wurtzite aluminium nitride, Ni incorporated on the Al sublattice, charge 0, spin 3/2, about C3v symmetry, nucleus: N with 4 Al at 1.89 to 1.90 Å, 4.78 Å from the atom with the most spin, mean of 9 alike by PBEsol on HSE06 geometries -> isotropic ¹⁴N hyperfine coupling a 0.50 MHz, axial ¹⁴N hyperfine coupling b (A∥ = a + 2b) 0.27 MHz, quadrupole coupling eQVzz/h of ¹⁴N -0.04 MHz, net spin on the atom (in its Voronoi cell) 0.013 electrons
interstitial O near the interface of amorphous HfO2 on amorphous In2O3, 2.5 Å into the amorphous HfO2 from interface 1, bonded to 2 Hf + 1 O at charge +2, bonded to 3 Hf at charge -2 by HSE06 (remark: one site in one model; a metastable level; the defect moves or rebonds away from this site; this method missed its lab check) -> transition level above valence band of amorphous In2O3 (0/-1) 1.79 eV, transition level below conduction band of amorphous In2O3 (0/-1) 0.25 eV, transition level above valence band of amorphous HfO2 (0/-1) 2.07 eV, transition level below conduction band of amorphous HfO2 (0/-1) 3.48 eV
vacancy on the Ga site near the interface of Si₃N₄ on both polar surfaces of Al₀.₂₅Ga₀.₇₅N, 3.9-Å depth in Al₀.₂₅Ga₀.₇₅N relative to interface 2, (0001̄) (N-polar) Al₀.₂₅Ga₀.₇₅N face adjoining Si₃N₄, bonded to 4 N atoms by HSE06 (remark: one site in one model; the defect moves or rebonds away from this site) -> net spin moment (charge state +2) 1 μB, shortest distance across the vacancy, N-N (charge state +2) 1.42 Å, largest Hirshfeld spin of one atom, on N (charge state +2) 0.59 μB
hydroxylated (101) face of α-cristobalite SiO₂ with 4.9 OH nm⁻² present as single silanols, band of the bend of OH bonded to Si (one mode per cell) at the reacting site after the step O-SiMe3* + GaMe3 → O-GaMe2* + SiMe4 (earlier: SiMe3(NMe2) binds at O-H and loses NMe2 as HNMe2), 1.6 nm² surface cell by PBEsol (remark: such values missed their lab check in r2SCAN+rVV10; the product may have lower forms) -> harmonic wavenumber 1027 cm-1
GaAs in F-43m, in shear on (111) along [1-10], other stresses relaxed by r2SCAN -> lowest phonon frequency (over a small supercell's wavevectors without the translations, negative if imaginary, at 28% shear strain) 1.27 THz
polar orthorhombic hafnium(IV) oxide in Pca2₁, defect pair of the O vacancy and Si incorporated on the Hf sublattice, C1-symmetric defect at the 3-fold O site, q = +2 by RPBE at r2SCAN's lattice (remark: the structure may be metastable in r2SCAN) -> mean distance from Si to 4 O neighbours (for the defect's Si) 1.698 Å
the aqueous cleavage of the Ge-O bond of Ge(GeH3)(OH)2-OGeH3 (a cluster model of germanium's native oxide) by HF, 3 further explicit waters, etchant at 1 mol/L, an alternative to the lowest path found, associative path by r2SCAN-D4/SMD//B3LYP-D4 (remark: this method missed its lab check) -> Gibbs energy barrier at 25 °C (largest rise from the reactants or any minimum reached first) 48.8 kJ/mol
orthorhombic diantimony triselenide in Pnma, Gd incorporated on the Sb sublattice, substitutional on Wyckoff letter c (multiplicity 4), selenium coordination number 6, mean neighbour distance 2.95 Å by r2SCAN+rVV10 with HSE06 band edges (remark: the carriers may be the host's own; a charge may not be stable; 4f levels left out) -> transition level above valence band (+2/0) 0.28 eV, transition level below conduction band (+2/0) 1.14 eV, transition level above valence band (0/-2) 1.30 eV, transition level below conduction band (0/-2) 0.11 eV
amorphous In-Ga-Zn-O (In:Ga:Zn = 10:1:1), In atom (bonded to 5 O; 3.83 Å from the defect) at an O vacancy with one H 2.5 Å away (charge -1; as H on metal; the missing O was bonded to 2 In and 1 Ga; the metals nearest to the vacant site are In at 1.4 Å, Ga at 1.6 Å, In at 2.2 Å, In at 3.2 Å and In at 3.5 Å) by r2SCAN (remark: not checked against measurements; a learned potential made the glass; metals trap two of the electrons, and in HSE06 such forms are almost never as stable as charge +1; without the cell's charged background, about 0.2 eV higher per unit of positive charge; with the core hole its sign may differ) -> initial-state In 1s binding-energy shift (relative to its element's mean in the defect-free film) 0.12 eV, initial-state In 1s binding-energy shift (relative to the same atom without the defect) -0.07 eV
second transition state in the aqueous cleavage of the B-N bond of B(NH2)2-NHB(NH2)2 (a cluster model of boron nitride) by H3PO4, 3 further explicit waters, etchant at 1 mol/L, associative path; at this point: H transfer by B3LYP-D4/C-PCM -> B-N distance (bond to the leaving group) 1.535 Å, magnitude of the imaginary frequency 960 cm-1
Be substituting for Zr in amorphous Ru₅₀Zr₅₀, averaged over sites by r2SCAN (remark: not checked against measurements; a learned potential made the glass; only 1 site gave a value) -> substitution energy (against bulk Be and bulk Zr) 1.79 eV
H interstitial near the Ge(001) interface with GeO₂, 0.1 Å into the Ge from interface 2, bonded to 1 O at charge +1, bonded to 1 O at charge -1 by TASK (remark: one site in one model; the H stays a proton, with its electrons on the stack's own atoms; the same calculation in HSE06 missed its lab check) -> effective correlation energy U (charge 0) -0.55 eV
ZrO₂:S in the polar Pca21 orthorhombic phase, 6.25% anion-site substitution, zero stress, Zr₃₂O₆₀S₄ supercell, homogeneous switching via Pbcm with O atoms crossing the cation planes by PBEsol (remark: the same calculation in r2SCAN+rVV10 missed its lab check; real films switch at far lower fields) -> intrinsic coercive field from the path's steepest slope (forward) 9.4 MV/cm, intrinsic coercive field from the path's steepest slope (backward) 9.4 MV/cm
Co(iPr-amd)2 adsorbed on Si-terminated CoSi2(111) precovered with 2.0 N(CH3)2 per nm², 1.49 nm² cell, iPr-amd: N,N'-diisopropylacetamidinate by RPBE//rev-vdW-DF2 (remark: the same calculation in rev-vdW-DF2 missed its lab check on clean surfaces; may be bound too weakly, as this method favours another spin) -> adsorption energy (negative if bound) 0.85 eV
freestanding anatase (I41/amd) TiO₂ (101) slab with 6 cation layers, p(2×1), clean surfaces, 1 substitutional Al at Ti sites with 1 F at O sites per 39 Å² cell, dopants in the middle of the film by LDA on r2SCAN+rVV10 geometries (remark: not checked against measurements) -> solution energy (taking up corundum and HF and giving off rutile TiO2 and H2O) -0.289 eV per Al, magnitude of the change on doping in the vacuum-level step 0.08 eV
zirconium trialuminide in I4/mmm, randomly distributed substitutional Cl on Zr sites, Strukturbericht D023, 5.8 defects/100 lattice sites = 23% of Zr sites by r2SCAN on PBEsol geometries (remark: many defects may have changed form on relaxing) -> density of states at the Fermi level 0.26 states/(eV atom)
regular Hf-O bond in the interfacial region of orthorhombic Hf₀.₅Zr₀.₅O₂(100) on amorphous Al₂O₃, 0.0 Å into the amorphous Al2O3 from interface 1, total charge 0, reaction: among the atoms of Hf-O + H2, a step that breaks Hf-O and H-H and forms Zr-H, Al-H and O-H by RPBE (remark: one path at one site in one model; not checked against measurements) -> energy of the initial state relative to the neutral site alone and H2 in the gas 0.69 eV, energy of the final state relative to the neutral site alone and H2 in the gas 1.45 eV
clean Rh(111), Mo atom (bonded to 5 Cl, and to 3 Rh of the surface) of intact adsorbed MoCl5, adsorbed at a surface density of 1.01 × 10¹⁴ per cm² by r2SCAN ΔSCF on r2SCAN+rVV10 geometries (remark: its lab check passed, but had no case like this; includes a rearrangement of the slab; its calibration, in a metal, may not carry over; about the mean of a spin-split line; less sure for a transition metal in a compound) -> core-level Mo 3d5/2 binding energy (from the Fermi level, calibrated to one measured line) 228.77 eV
transition state of the gas-phase silylation Ru(acac)2(CO)2 + SiH2Cl2 → Ru(SiHCl2)(acac)(CO)2 + Hacac, singlet path; Hacac: acetylacetone (enol), acac: acetylacetonate by ωB97X-D3(BJ) -> magnitude of the imaginary frequency 688 cm-1, Ru-H distance (additional bond between the two reactants) 1.71 Å, Ru-H Mayer bond order (additional bond between the two reactants) 0.38, total Hirshfeld charge on the first reactant's atoms 0.09 e
V_O–N pair near the monoclinic HfO₂(001)/amorphous SiO₂ heterointerface, d = 5.9 Å from interface 1 into m-HfO₂ by HSE06 (remark: one site in one model; shallow levels aren't counted; a nearby site is lower; a lower state of another sort isn't counted; a more oxidized form may be more stable) -> stable charge with the Fermi level at the VBM of monoclinic HfO2 5 e, stable charge with the Fermi level at the CBM of monoclinic HfO2 -1 e
CH₂CH₂OH adsorbed on the (0001) surface of Ru precovered with 1.9 chd per nm², 1.59 nm² cell, chd: 1,3-cyclohexadiene by rev-vdW-DF2 -> shortest bond from adsorbate C to surface Ru 2.17 Å, shortest bond from adsorbate H to surface Ru 1.97 Å, shortest bond from adsorbate O to surface Ru 2.27 Å, longest C-H bond length within the adsorbate 1.16 Å, C-C bond length within the adsorbate 1.52 Å, C-O bond length within the adsorbate 1.46 Å
bixbyite diindium trioxide in Ia3̄, defect pair of N incorporated on the O sublattice and Mg incorporated on the In sublattice, charge +1, C1 symmetry, local vibrational mode: the highest of 2, mainly a stretch of O-N by HSE06 at r2SCAN's lattice (remark: its lab check passed, but had no case like this) -> harmonic wavenumber 1109 cm-1
hexagonal La2O3 in P-3m1, N on O's site next to Si on La's site, charge -1, spin 1/2, on the O site with 4 La at a mean 2.39 Å, about C1 symmetry, nucleus: O with 4 La at 2.32 to 2.42 Å, 4.61 Å from the atom with the most spin by PBEsol on HSE06 geometries (remark: this charge is never the stable one; the cell is far too small for this state) -> isotropic ¹⁷O hyperfine coupling a -0.23 MHz, axial ¹⁷O hyperfine coupling b (A∥ = a + 2b) -3.16 MHz, quadrupole coupling eQVzz/h of ¹⁷O 0.79 MHz, net spin on the atom (in its Voronoi cell) 0.068 electrons
bare TaC(100), etch step SF6(g) → 2 F (each on 1 Ta) + SF4 (on 1 Ta), where the SF4 is held only through its F, with no bond from its S to the surface (SF6 breaking its S-F bond), 1.29 nm² cell by r2SCAN+rVV10 (remark: not checked against measurements; no saddle was found) -> activation barrier (from the start of the path) 0.00 eV